[r²SCAN] Ta2AgAl5 [P4/mmm]: density of states N(E) averaged over approximately EF ± 0.2 eV = 0.532 states/eV per atom
[PW91] H-phase Ti2CS, (0001) biaxial strain, ε = +2%: density of states N(E) averaged over approximately EF ± 0.2 eV = 0.298 states/eV per atom, ΔE vs. the undeformed cell = 11.16 meV/atom, average in-plane stress (tensile positive) = 6.932 GPa